First-principles data

At the HISS level, Cl on O's site in amorphous In-Ga oxide (In:Ga = 3:1) (Fermi level at the conduction band minimum, against ½Cl2 and ½O2) (remark: a learned potential made the glass; not checked against measurements; some sites trap no further electrons) shows a standard deviation over sites of the formation energy (charge +1) of 0.34 eV. According to r2SCAN, oxygen vacancy in amorphous In–Ti–O (In:Ti = 5:1) (EF = E_CBM, μ = ½E(O2)) (remark: a learned potential made the glass; not checked against measurements; single trapped electrons weren't searched, and may be lower in hybrids) has a standard deviation over sites of the formation energy (charge +2) of 0.49 eV. At the r2SCAN level, oxygen vacancy in amorphous In–Ge–O (In:Ge = 5:1) (EF = E_CBM, μ = ½E(O2)) (remark: a learned potential made the glass; not checked against measurements; some of its traps are shallow in r2SCAN, and may ionise in a larger cell; at some sites another trap is over 1 eV lower) shows a standard deviation over sites of the formation energy (charge 0) of 0.38 eV. At the HISS level, an O vacancy holding one H in amorphous In-Sb oxide (In:Sb = 5:1) (Fermi level at the conduction band minimum, against ½O2 and ½H2) (remark: a learned potential made the glass; not checked against measurements) shows a standard deviation over sites of the formation energy (charge +1) of 0.38 eV. According to HSE06, H at an interstitial site in amorphous In-W-Zn oxide (In:W:Zn = 3:1:2 at. ratio) (EF = E_CBM, μ = ½E(H2)) (remark: a learned potential made the glass; not checked against measurements; single trapped electrons weren't searched, and may be lower in hybrids) has a standard deviation over sites of the formation energy (charge +1) of 0.20 eV, a standard deviation over sites of the formation energy (charge -1) of 0.48 eV and a standard deviation over sites of the formation energy (charge -1, counting only the hydride at -1) of 0.39 eV. At the HSE06 level, N_O in amorphous Ga-Zn oxide (Ga:Zn = 1:1) (Fermi energy set to the CBM, with respect to ½N2 and ½O2) (remark: a learned potential made the glass; not checked against measurements, and a related check on crystals missed; a single hole may be bound too weakly) shows a standard deviation over sites of the formation energy (charge 0) of 0.18 eV. According to r2SCAN, O_i defect in amorphous In-Zn oxide, cation ratio In:Zn = 1:1 (EF = E_CBM, μ = ½E(O2)) (remark: a learned potential made the glass; not checked against measurements, and a related check on crystals missed) has a standard deviation over sites of the formation energy (charge 0) of 0.14 eV. At the HSE06 level, N on O's site in amorphous Ga-Zn oxide (Ga:Zn = 1:2) (Fermi level at the conduction band minimum, against ½N2 and ½O2) (remark: a learned potential made the glass; not checked against measurements, and a related check on crystals missed) shows a standard deviation over sites of the formation energy (charge +1) of 0.49 eV and a standard deviation over sites of the formation energy (charge -1) of 0.33 eV.